Simulation summary

Within DFT-r2SCAN, the MgVO₃ (010) surface (space group Cmcm, no. 63) (15.2 Å film) is found to have an electron affinity of 3.75 eV.